{"formula": "clean (110) surface of molybdenum", "case": "band of the antisymmetric deformation of CH3 bonded to three Mo (2 modes per cell) at the reacting site after the step AlMe3 → AlMe2* + Me*, in-plane cell area of 1.1 nm²", "xc": "r2SCAN+rVV10", "remark": "such values missed their lab check in r2SCAN+rVV10; the product may have lower forms", "harmonic band position averaged over modes with intensities as weights [cm^-1]": 1310, "harmonic wavenumber after deuteration (H → D) [cm^-1]": 957}
{"formula": "monoclinic O2Zr", "case": "Pt_Zr, charge -1, spin 1/2, about C1 symmetry, nucleus: O with 1 Pt at 1.98 Å and 2 Zr at 2.02 to 2.15 Å, 1.98 Å from the atom with the most spin", "xc": "r2SCAN on HSE06 geometries", "remark": "this charge is never the stable one; in a test radical the isotropic part was over 25% off the all-electron value", "isotropic ¹⁷O HFCC [MHz]": -8.15, "¹⁷O dipolar hyperfine coupling T (A∥ = a_iso + 2T) [MHz]": -2.06}
{"formula": "GaN", "sg": "P63mc", "case": "Sc on Ga's site at the threading screw (c-type) dislocation, pure screw, b = [0001] along its own line, minimum-energy core found, single defect in a cell 10.4 Å long along the line", "xc": "DFT (r2SCAN)", "remark": "this method missed its lab check in Si", "dislocation binding energy of the defect with charge 0, positive if attractive [eV]": 0.91}
{"formula": "monoclinic HfO2", "sg": "P21/c", "case": "C on O's site next to Sn on Hf's site, in its lowest form at each charge", "xc": "DFT (r2SCAN)", "remark": "not checked against measurements", "lowest diagonal component of the elastic dipole tensor in its principal axes, for charge state -2 and a Fermi level at the valence band edge (positive if it swells the crystal) [eV]": 5.6, "intermediate principal double-force moment of the defect (elastic dipole, positive = expansive), charge -2, Fermi level at the top of the valence band [eV]": 12.6, "largest principal value of the elastic dipole tensor in charge state -2 with the Fermi level at the VBM (positive for lattice expansion) [eV]": 20.9}